Simulation summary

Within PBEsol, CeAg2Ga2 (space group I4/mmm, tetragonal) is found to have a maximum local spin moment of 0.563 μB.
tetragonal perovskite SrZrO3 was studied in PBE, where its electron band mass equals 0.69 m_e.
HfTi5N6 (space group P-6m2, hexagonal) was studied in PBE, where its calculated bandgap energy equals 0.0 eV.
Ir2NiCuAl4 (space group Cmmm, orthorhombic) (ε_[010] = +2.4%, uniaxial) was studied in PBEsol, where its longest Al bond length in the first coordination shell equals 3.116 Å and its mean transverse strain ε_trans equals -0.874 %.
Al2PAs (space group R3m, rhombohedral) (ε_[0001] = -1.5%, uniaxial) was studied in PBE, where its calculated bandgap energy equals 1.4 eV.
Within LDA, W2O5 (space group Cmmm) (+1% biaxial strain in the (001) plane) is found to have a DOS within ~0.2 eV of E_F of 0.267 states/eV per atom.
Ru3Ir2Co (space group P-3m1, trigonal) (ε_[0001] = -1.5%, uniaxial) was studied in PBEsol, where its magnetic moment per atom equals 0.2 μB/atom.
Within PET-OMAD-S+D3(BJ) (machine-learned potential), Cd2Hg2Cl3I5 (space group Pmm2, orthorhombic) (+3% biaxial strain in (001), no Poisson relaxation) (remark: doubtful: it relaxed to a cell whose proportions differ from the given one's by over 8%) is found to have a ΔE vs. the undeformed cell of 9.279 meV atom⁻¹ and a mean in-plane normal stress in the tension-positive convention of 1.423 GPa.
Within LDA, In2BSbAs2 (space group Imm2, orthorhombic) (biaxial ε_∥ = -2.25%, (001) plane) is found to have a ΔE vs. the undeformed cell of 8.694 meV atom⁻¹ and a mean in-plane normal stress in the tension-positive convention of -2.653 GPa.
Within PBEsol, cubic BaSnO3 (space group Pm-3m) (-1% biaxial strain in the (111) plane) (remark: doubtful) is found to have a calculated smallest direct gap of 1.475 eV. In experiments on unstrained BaSnO3 (cubic perovskite, Pm-3m), the smallest direct gap is 3.5 eV (approximate).
GaScO3 (space group C2/m, monoclinic) was studied in MACE-MPA-0+D3(BJ) (machine-learned potential) (remark: without LO-TO splitting), where its highest Γ-point phonon frequency equals 687 cm-1.
Within MACE-MPA-0 (machine-learned potential), In3GaP4 (space group Cmmm, orthorhombic) is found to have a cell volume per atom of 20 Å3/atom.